Calculated properties

Crystal & Space group & System & Theory & Remark & Result \\
\hline
alpha-quartz silicon dioxide & - & B at an interstitial site, charge +1, atom: B with 3 O at 1.31 to 1.52 Å, part of the defect & r2SCAN ΔSCF & such values missed their lab check, which had only other elements & B 1s BE shift referenced to the boron-on-silicon defect with charge -1 3.07 eV; initial-state component of the B 1s XPS chemical shift, referenced to boron substituting for silicon in the -1 charge state 3.23 eV; final-state contribution to the B 1s core-level shift relative to B on the Si site in charge state -1 -0.16 eV \\
pristine surface of amorphous InGaZnO$_4$ & - & C atom (bonded to H, 2 C and Pt; one of 3 alike) of intact adsorbed Pt(MeCp)Me3, surface coverage 0.86 nm⁻² & r2SCAN ΔSCF on r2SCAN+rVV10 geometries & not checked against measurements; one small patch, and a learned potential made the glass & core-level C 1s binding-energy shift (relative to C bonded to H, 2 C and Pt in gaseous Pt(MeCp)Me3, 1.42, 1.43 and 2.33 Å from its heavy neighbours) 0.74 eV; initial-state part of the C 1s shift (relative to C bonded to H, 2 C and Pt in gaseous Pt(MeCp)Me3, 1.42, 1.43 and 2.33 Å from its heavy neighbours) 1.77 eV; final-state (screening) part of the C 1s shift (relative to C bonded to H, 2 C and Pt in gaseous Pt(MeCp)Me3, 1.42, 1.43 and 2.33 Å from its heavy neighbours) -1.03 eV \\
CH$_3$C(CH)C(CH$_2$)CH$_3$ adsorbed on the Ru(0001) surface & - & - & rev-vdW-DF2 & this method missed its lab check & ΔE$_{form}$ (ref. CH$_4$(g) and H$_2$(g)) 3.46 eV \\
free-standing HfO$_2$ slab (parent phase: polar orthorhombic Pca21, orientation: (100), cation layers: 8) & - & without surface passivation, polar axis along [001] & HSE06 on r2SCAN+rVV10 geometries & not checked against measurements; the k-mesh can miss a band edge & energy from the valence band maximum to the vacuum level (average of both surfaces) 8.39 eV; E$_{vac}$ − E$_{CBM}$ averaged over both faces 2.98 eV; computed E$_g$ (counting any surface states) 5.41 eV \\
the reaction CH2CHCH2* + O* → CH2CCH2* + OH* on Mo(321) & - & - & rev-vdW-DF2 & not checked against measurements & energy of reaction with all species adsorbed separately 0.64 eV \\
reaction AlCl3(AsH3)(g) + e⁻ → AlCl3⁻(g) + AsH3(g) & - & - & ωB97M-V//ωB97X-D3(BJ) & not checked against measurements & E$_{th}$ (thermochemical, 0 K) -0.64 eV \\
the gas-phase ligand exchange Ir(acac)(cod) + Si2H6 → IrH(cod) + CH3C(O)CHC(CH3)OSiH2SiH3 & - & acac: acetylacetonate, cod: 1,5-cyclooctadiene & transition-state theory with Eckart tunneling on ωB97M-V//ωB97X-D3(BJ) & not checked against measurements & log10 of the bimolecular rate constant in cm³/(molecule·s) at 100 °C (high-pressure limit) -29.7; log10 of the bimolecular rate constant in cm³/(molecule·s) at 200 °C (high-pressure limit) -25.0; log10 of the bimolecular rate constant in cm³/(molecule·s) at 300 °C (high-pressure limit) -22.4; log10 of the bimolecular rate constant in cm³/(molecule·s) at 400 °C (high-pressure limit) -21.2 \\
bare Si(111), with adatoms and rest atoms (2×2) & - & surface Si atom (bonded to 3 Si, and to Cl of the adsorbate; 1.2 Å below the adsorbate-free surface's top heavy atom) beside reacted HfCl4 (split into Cl3Hf (on Si) and Cl (on Si)), surface coverage 0.65 nm⁻² & r2SCAN ΔSCF on r2SCAN+rVV10 geometries & its lab check passed, but had no case like this; the real surface's full reconstruction is left out; other products may be lower & Si 2p3/2 BE (vs. E$_{vac}$ of the adsorbate-free surface, one-point calibration to experiment) 105.00 eV; Si 2p3/2 binding energy shift relative to the substrate peak 0.93 eV; initial-state contribution to the substrate-referenced silicon 2p3/2 binding-energy shift 0.66 eV; core-hole screening contribution to the Si 2p3/2 BE shift relative to the substrate signal 0.27 eV \\
β-trisilicon tetranitride & - & vacancy on the N sublattice, 3-fold Si-coordinated N site, mean distance 1.74 Å, total magnetic moment 0 μB for q = -1 and 1 μB for q = -2, metastable configuration for q = -2 & HISS + one-dimensional multiphonon theory with HSE06 coupling & from an extrapolated curve; such values missed their lab check badly, and real capture can be far faster & direct multiphonon electron capture cross-section at 300 K, charge state -1 7.1e-19 cm² \\
non-crystalline In–Ga–Zn oxide with [In]:[Ga]:[Zn] = 1:1:4 & - & Zn atom (neighbours O at 1.92, 1.96, 1.97 and 2.08 Å; nearest metal In at 2.89 Å; 2.33 Å from the defect) at interstitial H (charge +1; as a hydroxyl; nearest metals Zn at 2.3 Å, Zn at 2.4 Å, Zn at 2.5 Å, Zn at 2.6 Å and In at 2.7 Å) & LAK ΔSCF on r2SCAN geometries & not checked against measurements; a learned potential made the glass; without the cell's charged background, about 0.2 eV higher per unit of positive charge & core-electron binding energy shift ΔCEBE of Zn 2p from the Zn mean in the defect-free film 0.17 eV \\
amorphous form of Ga$_2$O$_3$ & - & Ga atom (neighbours O at 1.80, 1.90 and 1.91 Å; H at 1.92 Å; nearest metal Ga at 2.77 Å; 1.62 Å from the defect) with the most spin in its sphere at an O vacancy holding one H (charge 0; as H on metal; the missing O was bonded to 4 Ga; nearest metals Ga at 1.6 Å, Ga at 2.0 Å, Ga at 2.2 Å, Ga at 2.2 Å and Ga at 3.3 Å) & r2SCAN & not checked against measurements; a learned potential made the glass; it may ionize in a larger cell; this method's Ga and In couplings were 30 to 70% too small in two measured radicals; the isotropic part lacks core polarization; this form is never the stable one in HSE06 & isotropic hyperfine parameter for ⁶⁹Ga 1959 MHz; principal value of A(⁶⁹Ga) with the smallest magnitude 1902 MHz; principal value of A(⁶⁹Ga) with the second-largest magnitude 1904 MHz; ⁶⁹Ga hyperfine principal value (largest in magnitude) 2071 MHz \\
titanium mononitride (TiN) & Fm-3m & Fe diffusing by the vacancy mechanism, substituting for Ti, as a complex with a vacant Ti site & optB86b-vdW on r2SCAN geometries & not checked against measurements & vacancy–solute binding energy, positive for attraction 0.00 eV \\
a free-standing (101) film of 8 cation layers cut from polar orthorhombic (Pca21) ZrO2 & - & polar axis c, with 1 × (O²⁻ added on the positive face and O²⁻ taken off on the negative face) per 37 Å² cell & HSE06 on r2SCAN+rVV10 geometries & not checked against measurements; the k-mesh can miss a band edge & ionization energy at the positive polar face 7.16 eV; ionization energy (IE) at the face with negative polarization charge 5.83 eV; E$_{vac}$ − E$_{CBM}$ at the positive polar face 2.73 eV; electron affinity (EA) on the face with negative polarisation charge 1.39 eV; computed E$_g$ (counting any surface states) 4.43 eV \\